First-principles data

| Crystal | Case | Functional | Remark | Binding energy of the Co 2p3/2 photoemission line (zero at the Fermi level, calibrated using one measured line) [eV] |
|---|---|---|---|---|
| clean Co(0001) | surface Co atom (bonded to 9 Co, and to Zn of the adsorbate; level with the adsorbate-free surface's top heavy atom; one of 3 alike) beside reacted ZnMe2 (split into CH3Zn (on Co) and CH3 (on Co)), coverage 1.19 per nm² | PBEsol ΔSCF on r2SCAN+rVV10 geometries | its lab check passed, but had no case like this; its calibration, in a metal, may not carry over; other products may be lower; about the mean of a spin-split line | 778.22 |